Computed values

[ωB97X-D3(BJ)] the gas-phase oxidative addition Mo(CO)5 + H2S → MoH(SH)(CO)5 (remark: the path may end in a higher isomer of the product): partial charge on the product's molybdenum atom (Hirshfeld scheme) = 0.24 e
[ωB97X-D3(BJ)] the gas-phase oxidative addition MoCp2 + GeH4 → MoH(GeH3)Cp2: partial charge on the product's molybdenum atom (Hirshfeld scheme) = 0.33 e
[ωB97X-D3(BJ)] the gas-phase reaction MoCp2 + Si(OH)(NH2)3 → MoH(OSi(NH2)3)Cp2, second reactant: a molecular model of a silanol on nitride; surface modeled: silicon nitride: partial charge on the product's molybdenum atom (Hirshfeld scheme) = 0.51 e